| crystal | space group | system | method | remark | result |
|---|---|---|---|---|---|
| H6Li2O6Pt | P-3, No. 147 | - | BEEF-vdW | - | lowest optical phonon frequency at Γ (imaginary shown as negative) 101.9 1/cm |
| F8MgSb2 | C2/m, No. 12 | - | rVV10 | - | atomic volume 14.4 A^3/atom |
| lithium orthoniobate | I4/mmm, No. 139 | under 3 GPa pressure | PBEsol | - | lowest optical phonon frequency at Γ (imaginary shown as negative) -71.11 1/cm |
| InNi2Y2 | Immm, No. 71 | - | PET-OMat-S (machine-learned potential) | - | atomic volume 20.2 A^3/atom |
| Ir2NiTa | I-4m2, No. 119 | - | MACE-MPA-0 (machine-learned potential) | - | atomic volume 14.3 A^3/atom |
| F6PdSr | Fm-3m, No. 225 | - | HSE06 | - | theoretical VBM–CBM gap 4.55 eV |
| Te4Ti3Zr3 | Amm2, No. 38 | ε_[100] = +1%, uniaxial | r²SCAN+D3(BJ) | without LO-TO splitting | ω_max(Γ) 250 1/cm |
| BiCsRb2 | Fm-3m, No. 225 | - | PBEsol | without LO-TO splitting | ω_max(Γ) 71 1/cm |
| Cu2CdGeTe4 | I-42m | - | vdW-DF3-opt2 | without LO-TO splitting | ω_max(Γ) 216 1/cm |
| CaF6InV | P312, No. 149 | -2.25% strain along [0001], no Poisson relaxation | r²SCAN+rVV10 | - | net magnetization 0.22 μB/atom |
| LaO4Sc3Se4 | C2, No. 5 | - | MACE-MPA-0 (machine-learned potential) | - | θD from the mean sound velocity 348.0 K |
| Be2SeTe3Zn2 | Pm, No. 6 | - | r²SCAN+D3(BJ)-ATM | - | theoretical VBM–CBM gap 1.93 eV |